{"formula": "Lu2Rh2Sb", "sg": "Immm", "xc": "r2SCAN", "ρ(300 K) [micro-ohm cm]": 28.7}
{"formula": "Sc2SbSe", "sg": "P4/mmm", "xc": "RPA@r²SCAN", "E_form [eV per atom]": -1.39}
{"formula": "SrMgSbH", "sg": "P3m1", "xc": "PBEsol on HSE06 bands with spin–orbit coupling", "orientation-averaged electron mobility at room temperature [cm²/Vs]": 124.5, "μn (⊥ c, T = 300 K) [cm²/Vs]": 146.9, "electron mobility along the c axis at room temperature [cm²/Vs]": 79.75, "direction-averaged hole drift mobility at room temperature [cm²/Vs]": 71.49, "hole mobility perpendicular to the c axis at room temperature [cm²/Vs]": 85.79, "μh (∥ c, 300 K) [cm²/Vs]": 42.90}
{"formula": "Hg2Zn3Se2Te3", "sg": "R3m", "case": "at the lattice parameters of Cd2Zn3Se2Te3", "xc": "HSE06", "calculated minimum direct band gap [eV]": 0.284}